Computed values

With r2SCAN, we obtain for a Ga vacancy near the interface of Al2O3 on GaN(0001) (3.4 Å into the GaN from interface 1, the Ga face, (0001), of GaN against Al2O3, at a site bonded to 4 N) (remark: one site in one model; a metastable level in HSE06; not converged with the cell's size; the same calculation in HSE06 missed its lab check) a (-2/-3) charge transition level above the VBM of GaN of 1.18 eV. With HISS, we obtain for an O vacancy near the interface of SiO2 deposited on the polar faces of GaN (4.4 Å inside the a-SiO2 layer, measured from interface 1 with the Ga-face (0001) of GaN, site bonded to 2 Si atoms) (remark: one site in one model; one charge is only metastable; the defect moves or rebonds away from this site; not converged with the cell's size; the same calculation in HSE06 missed its lab check) a (+2/0) charge transition level above the VBM of GaN of 4.22 eV. Calculations on an N vacancy near the interface of Si3N4 on the polar faces of GaN (3.4 Å into the amorphous Si3N4 from interface 1, the Ga face, (0001), of GaN against Si3N4, at a site bonded to 3 Si) with r2SCAN (remark: one site in one model; the same calculation in HSE06 missed its lab check) yield a (+1/0) charge transition level above the VBM of GaN of 2.10 eV. With TASK, we obtain for an N vacancy near the interface of pseudomorphic Al0.25Ga0.75N on GaN(0001) (1.6 Å into the Al0.25Ga0.75N from interface 2, the N face, (000-1), of GaN against Al0.25Ga0.75N, at a site bonded to 1 Al + 3 Ga) (remark: one site in one model; one charge is only metastable; the same calculation in HSE06 missed its lab check) a (+3/+1) charge transition level above the VBM of GaN of -0.09 eV and a (+2/+1) charge transition level above the VBM of GaN of -0.18 eV.